Calculated properties

Compound & Symmetry & System & Method & Result \\
\hline
hexagonal Y$_{4}$SnN$_{2}$S & P$\bar{6}$m2, No. 187 & - & r2SCAN & density of states within about 0.2 eV of the Fermi level 0.302 states/eV per atom \\
tetragonal Co$_{2}$Al$_{3}$ & I4/mmm, No. 139 & - & r2SCAN & density of states within about 0.2 eV of the Fermi level 0.267 states/eV per atom; spin polarisation near the Fermi level 54.61 %; largest spin moment on one atom 0.766 μB \\
V3S5Se & P3m1 & - & r²SCAN+D3(BJ) & density of states within about 0.2 eV of the Fermi level 0.255 states/eV per atom; spin polarisation near the Fermi level -69.58 %; largest spin moment on one atom 0.960 μB \\
KBaTa2O6 & Fm-3m & - & GAM & density of states within about 0.2 eV of the Fermi level 0.185 states/eV per atom \\
VS2 & R-3m & on the lattice of TaS2 & LDA & density of states within about 0.2 eV of the Fermi level 0.607 states/eV per atom; mean Fermi velocity 1.706 10⁵ m/s; spin polarisation near the Fermi level 32.16 %; largest spin moment on one atom 0.877 μB \\
rhombohedral WVC$_{2}$ & R$\bar{3}$m, No. 166 & cell parameters taken from WTiC$_{2}$ & rev-vdW-DF2 & density of states within about 0.2 eV of the Fermi level 0.580 states/eV per atom; mean Fermi velocity 5.241 10⁵ m/s \\
Y2Sc6C & Fm-3m & on the lattice of Y2Sc6O & HLE17 & density of states within about 0.2 eV of the Fermi level 1.783 states/eV per atom \\
orthorhombic IrCuIn$_{2}$ & Pmmm, No. 47 & - & SOGGA & density of states within about 0.2 eV of the Fermi level 0.369 states/eV per atom; mean Fermi velocity 6.416 10⁵ m/s \\
cubic TiNi$_{2}$ & Fd$\bar{3}$m, No. 227 & +1.6% uniaxial deformation along [001] & WC & density of states within about 0.2 eV of the Fermi level 1.343 states/eV per atom \\
hexagonal NbSnS$_{2}$Se$_{2}$ & P$\bar{6}$m2, No. 187 & - & HSE06+D3(BJ) & density of states within about 0.2 eV of the Fermi level 0.437 states/eV per atom \\
hexagonal V$_{2}$GeN & P6$_{3}$/mmc, No. 194 & - & WC & density of states within about 0.2 eV of the Fermi level 0.868 states/eV per atom \\
rhombohedral CoPt$_{2}$Al$_{4}$ & R$\bar{3}$m, No. 166 & biaxially strained by +2.4% in the (0001) plane, cell otherwise fixed & PBEsol & density of states within about 0.2 eV of the Fermi level 0.205 states/eV per atom; energy relative to the unstrained cell 19.94 meV/atom; mean in-plane stress, positive in tension 8.661 GPa \\